Computed values

θ-Al2O3 in C2/m, Fe on Al's site next to a vacancy of Al, in the lowest form on its migration path by HSE06 (remark: a rival form or path lies close; not checked against measurements) => relaxation volume (charge state -3, electron reservoir at the VBM) 6.3 Å³, relaxation volume at charge -3, Fermi level at the bottom of the conduction band -15.6 Å³
3C-SiC in F-43m, O on C's site next to a vacancy of Si, in its lowest form at each charge by r²SCAN (remark: not checked against measurements) => relaxation volume (charge state -1, electron reservoir at the VBM) -0.7 Å³, relaxation volume at charge -1, Fermi level at the bottom of the conduction band -0.3 Å³, minimum dE_f/dε over defect orientations for biaxial tensile strain in the (001) plane, q = -1, E_F at the VBM -21 meV/%, (dE_f/dε_∥)_max over orientations, (001) biaxial strain, tension positive, q = -1, E_F = E_VBM 31 meV/%, strain derivative of the defect formation energy for uniaxial stress along [110] (tensile strain positive), charge state -1, E_F at the VBM, minimum over defect orientations -15 meV/%, upper limit over orientations of the formation energy vs. tensile strain slope, uniaxial stress along [110], charge -1, Fermi energy at the valence band edge 44 meV/%
GaN, P-Li pair (P_N–Li_Ga), most stable configuration of each charge state by r²SCAN (remark: not checked against measurements) => relaxation volume (charge state -1, electron reservoir at the VBM) 11.6 Å³, relaxation volume at charge -1, Fermi level at the bottom of the conduction band 5.9 Å³, dE_f/dε_∥ ((001) biaxial strain, tension positive, charge state -1, E_F = E_VBM) -288 meV/%, dE_f/dε (uniaxial stress ∥ [100], tensile ε > 0, q = -1, E_F = E_VBM) -97 meV/%
m-HfO₂, vacancy-Nb pair (V_O–Nb_Hf), most stable configuration of each charge state by HSE06 (remark: not checked against measurements) => V_rel (q = 0) -2.9 Å³